Calculated properties

HSE06 on r2SCAN geometries gives an O atom (bonded to 1 Ga and 2 Zn; 3.39 Å from the defect) at interstitial H (charge -1; as a hydroxyl; nearest metals Zn at 2.6 Å, Ga at 2.6 Å, Zn at 2.7 Å, Zn at 2.8 Å and Ga at 2.9 Å) in amorphous ternary oxide containing gallium and zinc in a mole ratio of 1 to 1 (remark: such values missed their lab check; a learned potential made the glass; metals trap two of the electrons) a ¹⁷O QCC (C_Q) of 4.24 MHz.
r2SCAN with semicore states gives an O atom (bonded to 3 In at 2.06 to 2.11 Å) in non-crystalline In–Ga–Zn oxide with [In]:[Ga]:[Zn] = 10:1:1 (defect-free quenched configuration #5) (remark: such values missed their lab check; a learned potential made the glass) a ¹⁷O QCC (C_Q) of 4.00 MHz.
r2SCAN gives an O atom (bonded to 2 In and 2 Zn; 2.92 Å from the defect) at an O vacancy (charge +2; the missing O was bonded to 2 In, 1 Ga and 1 Zn; nearest metals Zn at 2.0 Å, Ga at 2.5 Å, In at 2.6 Å, In at 2.7 Å and Ga at 2.8 Å) in non-crystalline In–Ga–Zn oxide with [In]:[Ga]:[Zn] = 2:1:2 (remark: such values missed their lab check; a learned potential made the glass) a ¹⁷O QCC (C_Q) of -2.23 MHz and an electric field gradient asymmetry parameter of 0.69.
LAK on r2SCAN geometries predicts that an O atom (bonded to 1 Ga and 3 Zn at 1.87 to 2.08 Å) in amorphous ternary oxide containing gallium and zinc in a mole ratio of 1 to 5 (defect-free quenched configuration #6) (remark: such values missed their lab check; a learned potential made the glass) has a ¹⁷O QCC (C_Q) of -2.78 MHz.
r2SCAN with semicore states predicts that an O atom (bonded to 4 In at 2.11 to 2.37 Å) in amorphous In-Ga oxide (In:Ga = 2:1) (defect-free, quenched sample 8) (remark: such values missed their lab check; a learned potential made the glass) has a ¹⁷O QCC (C_Q) of 1.91 MHz.
HSE06 on r2SCAN geometries gives an O atom (bonded to 3 Ga; 2.63 Å from the defect) at an O vacancy holding two H (charge +2; as one H on metal and a hydroxyl; the missing O was bonded to 2 Ga and 1 Zn; nearest metals Zn at 1.7 Å, Ga at 1.8 Å, Ga at 3.1 Å, Ga at 3.3 Å and Ga at 3.3 Å) in amorphous ternary oxide containing gallium and zinc in a mole ratio of 2 to 1 (remark: such values missed their lab check; a learned potential made the glass; includes a lasting rearrangement of the glass) a ¹⁷O QCC (C_Q) of 4.70 MHz.
r2SCAN with semicore states predicts that an O atom (bonded to 2 In and 2 Ga at 1.86 to 2.29 Å) in non-crystalline In–Ga–Zn oxide with [In]:[Ga]:[Zn] = 2:3:1 (defect-free quenched configuration #7) (remark: such values missed their lab check; a learned potential made the glass) has a ¹⁷O QCC (C_Q) of 3.44 MHz.
HSE06 on r2SCAN geometries gives an O atom (bonded to 4 Ga; 3.13 Å from the defect) at an O vacancy holding two H (charge +2; as one H on metal and a hydroxyl; the missing O was bonded to 3 Ga; nearest metals Ga at 1.9 Å, Ga at 1.9 Å, Ga at 3.1 Å, Ga at 3.8 Å and Ga at 3.9 Å) in amorphous In-Ga oxide (In:Ga = 1:5) (remark: such values missed their lab check; a learned potential made the glass) a ¹⁷O QCC (C_Q) of -2.35 MHz.